First-principles data

The (110) surface of cubic Cs₂GeBr₆ [Fm3̄m, #225] (11.3 Å film) was studied in DFT (r2SCAN), where its surface energy equals 0.1 J/m2.
Within N12, silicon replacing nitrogen (Si_N) in rhombohedral cuprous nitrate [R3̄c, #167] (1 in 8) is found to have a substitution energy of -6.0 eV.
Germanium replacing carbon (Ge_C) in trigonal Si₁₁C [P3m1, #156] (1 in 4) was studied in DFT (r2SCAN), where its lattice constant a equals 3.756 Å, its lattice constant c equals 18.63 Å, its mean distance from the doped site to its nearest neighbour equals 2.343 Å and its change in volume per atom equals 2.452 %.
Within HSE06+D3(BJ), trigonal Ga₈TeSe₄S₃ [P3m1, #156] is found to have a computed widest gap near the Fermi level of 1.105 eV and a computed gap between filled and empty levels of 1.105 eV.
rhombohedral K₃Ag₃Sb₂ [R3̄m, #166] was studied in rev-vdW-DF2 (remark: doubtful: it includes the strain energy of another functional's geometry), where its formation energy equals -0.3 eV/atom.
monoclinic Sc₃Al₅Ir₄Co₂Ni₂ [Pm, #6] was studied in DFT-PBEsol, where its volume equals 14 Å³/atom.
Within PET-OMat-S (machine-learned potential), a neutral neptunium vacancy (V_Np) in cubic NpCo₂ [Fd3̄m, #227] (24-atom cell, Np-rich) is found to have a formation energy of 1.5 eV.
Within DFT-PBEsol, the (001) surface of tetragonal MoIr₂ [I4₁/amd, #141] (11.5 Å film) is found to have a work function of 5.1 eV.
tetragonal YNi₂Zn₄ [I4/mmm, #139] was studied in MS0, where its density of states within about 0.2 eV of the Fermi level equals 0.450 states/eV per atom.
Within PET-OMat-S (machine-learned potential), tetragonal Sr₄RhAu [P4/mmm, #123] is found to have a formation energy of -0.4 eV/atom.
A neutral yttrium vacancy (V_Y) (next to 3 As and 3 Bi) in triclinic Y₆As₂SbBi₃ [P1̄, #2] (36-atom cell) was studied in HISS, where its density of states within about 0.4 eV of the Fermi level equals 0.197 states/eV per atom.
Within hybrid DFT (HSE06), the (100) surface of tetragonal InAlSe₂ [I4/mcm, #140] (8.1 Å film) is found to have a computed band gap of 0.0 eV.
Within DFT-PBEsol, the (112̄0) surface of rhombohedral Mn₂Fe₄Ni [R3̄m, #166] (3.6 Å film) (remark: doubtful) is found to have a magnetic moment of 1.8 μB/atom.
A neutral native sodium interstitial (Naᵢ) in orthorhombic Na₃PuO₄ [Fmmm, #69] (32-atom cell) was studied in DFT-PBEsol, where its net spin moment of the cell equals 13 μB and its largest spin moment on one atom equals 2.862 μB.
Within DFT (LDA), the (100) surface of CsRbOsO4 [I-4] (16.6 Å film) (remark: doubtful: it includes the strain energy of another functional's geometry) is found to have a surface energy of 0.2 J/m2.
Silicon replacing gallium (Si_Ga) in tetragonal Ga₄As₃Sb [I4̄2m, #121] (1 in 20) was studied in hybrid DFT (HSE06) (remark: doubtful: it includes the strain energy of another functional's geometry), where its substitution energy equals 1.8 eV.
Within r2SCAN+rVV10, tin replacing tantalum (Sn_Ta) (next to 12 Co and 4 Ta) in tetragonal TiTa₃Co₈ [P4̄m2, #115] (1 in 6) is found to have a density of states within about 0.4 eV of the Fermi level of 1.032 states/eV per atom, a spin polarisation near the Fermi level of -6.82 %, a net spin moment of the cell of 21.19 μB and a largest spin moment on one atom of 1.520 μB.
Within r2SCAN+D3(BJ), Sb substituting for Si (site 3 of 3) in Ca4Au5Si3 [Cm] (1 in 9) is found to have a density of states within about 0.4 eV of the Fermi level of 0.304 states/eV per atom.
The (001) surface of monoclinic LiVSi₂O₆ [C2/c, #15] (9.9 Å film) was studied in hybrid DFT (HSE06), where its ionization potential equals 6.8 eV.
A neutral silicon vacancy (V_Si) (site 3 of 4) in monoclinic GeSi₂ [P2₁/m, #11] (48-atom cell) was studied in DFT-PBEsol, where its mean outward shift of the defect site's first shell of neighbours equals -0.515 Å and its largest shift of a host atom equals 1.194 Å.
Sr6Rh2Ag [P-31m] was studied in PET-OMat-S (machine-learned potential), where its volume equals 40 Å³/atom.
monoclinic Cs₂RbKCd₄P₄ [C2/m, #12] was studied in AM05, where its hole mass (harmonic mean over directions) equals 0.083 m_e.
A 2D form of monoclinic MnNi₂S₆ [C2/m, #12] (2 layers) was studied in PBEsol+DMFT, where its largest lasting moment of a d shell in the paramagnet equals 3.103 μB and its largest instantaneous moment of a d shell equals 3.349 μB.
The (100) surface of tetragonal Sr₂Fe₂OSe₂F₂ [I4/mmm, #139] (6.0 Å film) was studied in hybrid DFT (HSE06) (remark: doubtful: it includes the strain energy of another functional's geometry), where its surface energy equals 1.0 J/m2.
Within DFT (r2SCAN), antimony replacing silicon (Sb_Si) in monoclinic Sc₂AlSi₂ [C2/m, #12] (1 in 12) is found to have a density of states within about 0.4 eV of the Fermi level of 0.417 states/eV per atom.
tetragonal Ca₄Mg₂Pd₅AuAs₈ [P4̄2m, #111] (far pair) was studied in r2SCAN+SOC, where its density of states within about 0.4 eV of the Fermi level equals 0.336 states/eV per atom.
hexagonal Zr₃C₂Si [P6₃/mmc, #194] was studied in hybrid DFT (HSE06), where its density of states within about 0.4 eV of the Fermi level equals 0.250 states/eV per atom.
Within DFT-PBEsol, Au substituting for Ir in A15 V3Ir [Pm-3n] (1 in 8) is found to have a density of states within about 0.4 eV of the Fermi level of 0.893 states/eV per atom.
Within hybrid DFT (HSE06), the (0001) surface of hexagonal MgNi₃ [P6₃/mmc, #194] (6.2 Å film) (remark: doubtful) is found to have a work function of 3.9 eV.
Within DFT (r2SCAN), iodine replacing sulfur (I_S) (4-fold site) in hexagonal trivanadium tetrasulfide [P6₃/m, #176] (1 in 16) is found to have a density of states within about 0.4 eV of the Fermi level of 0.460 states/eV per atom.
Within HISS, the (112̄0) surface of rhombohedral B₄PAsSb₂ [R3m, #160] (5.2 Å film) is found to have a computed band gap of 0.0 eV.
Within PET-OMat-S (machine-learned potential), a neutral molybdenum vacancy (V_Mo) in trigonal WMoCrC₃ [P3m1, #156] (24-atom cell, from the pure elements) is found to have a formation energy of 6.0 eV.